## gas-phase dissociative ionization e⁻ + Ni(EtCp)H → NiH + EtCp⁺ + 2 e⁻
PBE0-D3(BJ)//ωB97X-D3(BJ) results
remark: not checked against measurements; a ground state's spin is unsure
thermochemical threshold energy at 0 K: 10.58 eV

## molybdenum (Mo) (space group Im3̄m), unsupported (110) film with a thickness of 1.12 nm, made, 5 atomic layers thick, top surface covered by an ordered hydrogen overlayer at 7.1 atoms nm⁻², T = 300 K, current ∥ [001]
RPBE on rescaled r2SCAN geometries results
remark: not checked against measurements
ballistic conductance per width (Fermi level shifted by -0.2 eV): 16.0 G₀/nm
ballistic conductance per width (Fermi level shifted by -0.1 eV): 15.9 G₀/nm
ballistic conductance per width (Fermi level shifted by +0.1 eV): 17.4 G₀/nm
ballistic conductance per width (Fermi level shifted by +0.2 eV): 18.4 G₀/nm

## F adatom on the Ru(0001) surface with an initial C areal density of 3.9 nm⁻², A = 1.02 nm²
rev-vdW-DF2 results
remark: the search may have missed a lower arrangement of the layer
net Bader charge on the adsorbate: -0.62 e
work function change on adsorption: 0.13 eV
highest harmonic wavenumber of the adsorbate: 364 cm-1

## amorphous SiO₂ surface bearing 4.1 OH groups per nm², reaction O-H* + HfCpCl3 → O-Hf(C5H5)Cl2* + HCl (HfCpCl3 = trichloro(cyclopentadienyl)hafnium), surface cell area 1.45 nm², p = 10 Pa
transition-state theory on ωB97M-V//r2SCAN+rVV10 results
remark: r2SCAN+rVV10 missed its lab check on sticking probabilities; a lower path may exist; one patch of a glass that a learned potential made; the slab has a lower form
log10 of the net rate per site in s⁻¹, ignoring competing reactions (150 °C): 2.1
log10 of the net rate per site in s⁻¹, ignoring competing reactions (250 °C): 1.3
log10 of the net rate per site in s⁻¹, ignoring competing reactions (350 °C): 0.7
log10 of the net rate per site in s⁻¹, ignoring competing reactions (450 °C): 0.3

## fifth transition state in the aqueous cleavage of the Si-N bond of Si(NH2)3-NHSiH3 (a cluster model of silicon nitride) by water (helped by ethylenediamine), 3 further explicit waters, etchant at 1 mol/L, associative path; at this point: H transfer
B3LYP-D4/C-PCM results
Si-N distance (bond to the leaving group): 1.975 Å
magnitude of the imaginary frequency: 519 cm-1

## gaseous benzotriazole
ωB97X-D3(BJ) results
zero-point energy: 2.934 eV

## adsorbate-free β-Mo₂N(001), surface Mo atom (bonded to 2 N; 0.4 Å below the surface's top heavy atom; one of 8 alike)
RPBE ΔSCF on r2SCAN+rVV10 geometries results
remark: its lab check passed, but had no case like this; its calibration, in a metal, may not carry over
core-level Mo 3d5/2 binding energy (from the Fermi level, calibrated to one measured line): 228.05 eV

## reduced-density amorphous InGaZnO₄ (ρ = 5.24 g cm⁻³), O atom (bonded to 2 In and 2 Ga; 3.12 Å from the defect) at an O vacancy (charge 0; the missing O was bonded to 2 Ga and 1 Zn; nearest metals Ga at 1.4 Å, Ga at 1.6 Å, Zn at 2.2 Å, Ga at 3.3 Å and In at 3.3 Å)
r²SCAN results
remark: not checked against measurements; a learned potential made the glass; with the core hole its sign may differ
initial-state O 1s binding-energy shift (relative to its element's mean in the defect-free film): 0.25 eV
initial-state O 1s binding-energy shift (relative to the same atom without the defect): -0.16 eV

## 2H-aluminum nitride, Si atom occupying a N lattice site (SiN), charge +1, spin 1, about Cs symmetry, nucleus: Al with 4 N at 1.86 to 2.27 Å and 1 Si at 2.41 Å, 2.41 Å from the atom with the most spin
r2SCAN on HSE06 geometries results
quadrupole coupling eQVzz/h of ²⁷Al: 14.2 MHz
net spin on the atom (in its Voronoi cell): 0.105 electrons

## amorphous HfO₂ surface bearing 6.7 OH groups per nm², reaction tBuCOOH → O2CtBu* + H* (by O-H scission; tBuCOOH = pivalic acid), surface cell area 1.19 nm², p = 10 Pa
transition-state theory on rev-vdW-DF2//r2SCAN+rVV10 results
remark: this method missed its lab check on sticking probabilities; a lower path may exist; an unconfirmed saddle; one patch of a glass that a learned potential made; other bonds change too; with estimated vibrations
log10 of the rate constant of the reaction from the adsorbed state in s⁻¹ (250 °C): 11.4

## pristine iridium (111) substrate, O atom (bonded to 3 Ir of the surface) of adsorbed atomic O, θ = 0.98 nm⁻²
r2SCAN+rVV10 results
bond length O-Ir (to the surface): 2.03 Å
height above the adsorbate-free surface's top heavy atom: 1.3 Å

## reaction chain-C6* → CCCCC* + C* on Si-terminated tetragonal MoSi2(112), chain-C6: a chain of bare carbon atoms
harmonic transition-state theory on r2SCAN+rVV10//rev-vdW-DF2 results
remark: the same calculation in rev-vdW-DF2 missed its lab check on barriers; the surface itself rearranges; only an estimate, as no saddle converged
log10 of the forward rate constant in s⁻¹ (200 °C): -7.6
log10 of the forward rate constant in s⁻¹ (300 °C): -3.9
log10 of the forward rate constant in s⁻¹ (400 °C): -1.3
log10 of the backward rate constant in s⁻¹ (300 °C, per site at unit coverages): 3.4

## an antiparallel bilayer of PtS2 on HfS2 in AbC BaC stacking, sites lettered from the bottom, anions in capitals, strained to a common lattice
HSE06-D3(BJ) on r2SCAN+rVV10 geometries results
remark: not checked against measurements
electrostatic potential step (vacuum above minus below): -142.0 mV

## wurtzite Al₀.₆₇Sc₀.₃₃N alloyed with Y at 8.33% of the cation sites, σ = 0, Al₂₈Sc₁₆Y₄N₄₈ SQS (one configuration), homogeneous P reversal, wurtzite → h-BN-like → inverted wurtzite
r2SCAN+rVV10 results
remark: this method missed its lab check; real films switch at far lower fields
intrinsic coercive field from the path's steepest slope (forward): 12.6 MV/cm
intrinsic coercive field from the path's steepest slope (backward): 12.6 MV/cm

## fluorosilicate glass (SiOF) with 7% F (modelled as Si36F8O68), reaction Si-O + H2O → Si-OH + H-O of one molecule with one Si-O bond, at one 1.63 Å bond picked for a low transition state and for a low product, with the attacked Si bonded to 4 O, and the leaving O to 2 Si at an angle of 123° to the bond
r2SCAN+rVV10 results
remark: the glass is a bond-switching model
calculated gap of the cell at Γ (before the molecule comes): 6.39 eV
calculated gap of the cell at Γ (with the molecule beside it, before it reacts): 5.67 eV
calculated gap of the cell at Γ (at the transition state): 6.30 eV
calculated gap of the cell at Γ (in the product): 6.21 eV

## Ge-Ge bond cleavage by HF in the germanium cluster model GeF₃-GeH₃ in water, 3 additional explicit H₂O, etchant at 1 mol L⁻¹, associative reaction path
PBE0-D3(BJ)/SMD//B3LYP-D4 results
remark: this method missed its lab check; in ωB97M-V/SMD it lies below a neighboring minimum, so is no barrier from that side
Gibbs energy of the first transition state relative to the separated reactants (Ge-F forms and H transfer, 25 °C): 28.3 kJ/mol

## C (space group Fd-3m), As on C's site, net spin 0 μB at charge +1 and 1 μB at charge 0
DD-r2SCAN results
mass-weighted displacement ΔQ between the charge states (+1/0): 0.70 amu^½ Å
largest displacement of an atom between the charge states (+1/0): 0.07 Å

## OSiO on Ni-terminated δ-Ni₂Si(100), axes b < a < c
r2SCAN+rVV10//rev-vdW-DF2 results
remark: the same calculation in rev-vdW-DF2 missed its lab check
formation energy (against H2O(g), SiH4(g) and H2(g)): -1.89 eV

## diamond cubic Si (space group Fd-3m), As on Si's site next to Zn on Si's site, charge 0, spin 1/2, about Cs symmetry, nucleus: Si with 4 Si at 2.36 to 2.37 Å, 3.83 Å from the atom with the most spin, mean of 2 alike
DD-PBE0 on HSE06 geometries results
net spin on the atom (in its Voronoi cell): 0.029 electrons

## protonolysis reaction SiH₂I₂(g) + N₂H₄(g) → SiHI₂NHNH₂(g) + H₂(g)
transition-state theory with Eckart tunneling on PW6B95-D3(BJ)//ωB97X-D3(BJ) results
remark: the same calculation in ωB97M-V missed its lab check on rates
log10 of the rate constant in cm³ molecule⁻¹ s⁻¹ (100 °C, high-pressure limit): -31.4
log10 of the rate constant in cm³ molecule⁻¹ s⁻¹ (200 °C, high-pressure limit): -28.0
log10 of the rate constant in cm³ molecule⁻¹ s⁻¹ (300 °C, high-pressure limit): -25.7
log10 of the rate constant in cm³ molecule⁻¹ s⁻¹ (400 °C, high-pressure limit): -23.9

## O interstitial near the amorphous HfO₂/amorphous In₃GaZn₂O₈ interface, 0.4 Å into the amorphous In3GaZn2O8 from interface 1, bonded to 1 Hf + 1 O + 2 Zn at charge 0, bonded to 2 In + 2 Zn at charge -2, Fermi level at the VBM of amorphous In3GaZn2O8, against O2 molecules
HISS results
remark: one site in one model; not checked against measurements
formation energy (charge 0): 0.96 eV

## 3R-molybdenum disulphide (space group R3m), Ni at an interstitial site (Niᵢ)
DD-RSH-CAM results
distance from the Ni atom to its nearest neighbour, S (charge +2): 2.40 Å
distance from the Ni atom to its nearest neighbour, S (charge +1): 2.15 Å
distance from the Ni atom to its nearest neighbour, S (charge 0): 2.16 Å

## CH₃C(CH₃)O/Al₃Ti(110) (Al-terminated)
RPBE//rev-vdW-DF2 results
remark: the same calculation in rev-vdW-DF2 missed its lab check
adsorption energy (negative if bound): -0.09 eV
formation energy (against CH4(g), H2O(g) and H2(g)): 3.09 eV

## beta-silicon nitride, Pb atom occupying a Si lattice site (PbSi), charge -2, atom: N with 2 Si at 1.67 Å and 1 Pb at 2.23 Å, 2.0 Å from the defect
PBEsol ΔSCF on r2SCAN geometries results
remark: such values missed their lab check
core-level N 1s binding-energy shift (relative to the same site in the perfect crystal): -2.44 eV
core-level N 1s binding-energy shift (relative to the mean over N's sites in the perfect crystal): -2.35 eV

## bare α-Al2O3(0001), N atom (in C6H18N3Zr; bonded to 2 C and Zr) of reacted ZrCp(NMe2)3 (split into C6H18N3Zr (on Al and O) and C5H5 (on Al)), coverage 0.73 per nm²
HSE06 ΔSCF on r2SCAN+rVV10 geometries results
remark: not checked against measurements; other products may be lower
core-level N 1s binding-energy shift (relative to N bonded to 2 C and Zr in gaseous ZrCp(NMe2)3): 0.04 eV

## aqueous conversion of [As(C3H2O4)(OH)4]⁻ (trigonal bipyramidal, singlet, ligand bound by 1 carboxyl O) to [AsO2(C3H3O4)(OH)]⁻ (tetrahedral, singlet, ligand bound by 1 carboxyl O, protonated at carboxyl O), balanced by liquid water; ligand, in any protonation state: malonate
r2SCAN-D4/SMD//B3LYP-D4 with no outer waters results
remark: not checked against measurements
standard Gibbs energy change at 25 °C: 11.0 kJ/mol

## gaseous Ru(CO)4(PH3)
ωB97M-V//PBE0-D3(BJ) results
ground-state spin multiplicity: 1

## an isolated pair of neutral Ga and Os atoms, lowest electronic state found, spin-unrestricted
scalar-relativistic r2SCAN results
net number of unpaired spins (0.8 Å apart): 1
net number of unpaired spins (0.9 Å apart): 1
net number of unpaired spins (1 Å apart): 1
net number of unpaired spins (1.1 Å apart): 1
net number of unpaired spins (1.2 Å apart): 1
net number of unpaired spins (1.3 Å apart): 1

## Al(NEt2)3 adsorbed on bare Cu(111), intact molecule, surface coverage 0.67 nm^-2
r2SCAN+rVV10 results
remark: this method missed its lab check; counts from the monomer, though the vapour can be largely dimers
adsorption energy (negative if bound): -2.14 eV

## a-InGaZnO (In:Ga:Zn = 5:1:6), O atom (bonded to 1 In, 1 Ga and 1 Zn; 3.05 Å from the defect) at an O vacancy holding one H (charge +1; as H on metal; the missing O was bonded to 2 In and 2 Zn; nearest metals Zn at 1.9 Å, In at 2.0 Å, In at 2.2 Å, Zn at 2.4 Å and Zn at 3.0 Å)
LAK on r2SCAN geometries results
remark: such values missed their lab check; a learned potential made the glass; the sign means little, as η is near 1
quadrupole coupling C_Q of ¹⁷O: -3.51 MHz

## fluorinated (1̄11) surface of monoclinic ZrO₂ with 18.0 F atoms per nm², reaction ZrBr* + 3 F* → Zr vacancy + ZrF3Br(g) at a top Zr atom (originally bonded to already come out onto the surface, 6.4 Å from its site, and has 6 F), after surface restructuring, in a cell of 1.33 nm²
r2SCAN+rVV10 results
remark: not checked against measurements; a state may be metastable; the surface has many rebuilt forms, and lower ones may exist; the surface is metastable, as it has a lower form
desorption energy of the etch product: 2.50 eV

## a-InGaZnO (In:Ga:Zn = 1:2:1), Zn atom (bonded to 4 O; to 5 O without the defect; 3.63 Å from the defect) at an O vacancy holding two H (charge +2; as one H on metal and a hydroxyl; the missing O was bonded to 1 In, 2 Ga and 1 Zn; nearest metals Ga at 1.7 Å, Ga at 2.2 Å, In at 2.4 Å, Zn at 2.5 Å and Zn at 3.6 Å)
HSE06 on r2SCAN geometries results
remark: such values missed their lab check; a learned potential made the glass; the sign means little, as η is near 1
quadrupole coupling C_Q of ⁶⁷Zn: 31.7 MHz